Simulation summary

compound; space group; system; method; remark; binding energy of one added Cu atom [eV]
Mg2C3 (magnesium sesquicarbide); C2/m; Cu interstitial; DFT (r2SCAN); may include the filling of a band; -4.21